First-principles data

compound & case & functional & remark & core-level Pt 4f7/2 binding-energy shift (relative to Pt bonded to 8 C in gaseous Pt(MeCp)Me3, after adding the adsorbate-free surface's work function) [eV] \\
\hline
pristine Ru(0001) & Pt atom (in C9H15Pt; bonded to 8 C) of the adsorbed product of the step Pt(MeCp)Me3 → C9H15Pt* + H* (Pt(MeCp)Me3 dissociates at a C-H bond of the ring's methyl), θ = 0.99 nm⁻² & PBEsol ΔSCF on r2SCAN+rVV10 geometries & not checked against measurements; the product may have lower forms; a charge-transfer final state, so the main line may lie higher; less sure for a transition metal in a compound & -0.31 \\
pristine Ir(111) & Pt atom (in C8H13Pt; bonded to 4 C, and to 3 Ir of the surface) of the adsorbed product of the step Pt(MeCp)Me3 → Pt(MeCp)Me2* + Me*, θ = 0.98 nm⁻² & RPBE ΔSCF on r2SCAN+rVV10 geometries & not checked against measurements; the product may have lower forms; less sure for a transition metal in a compound & -1.38 \\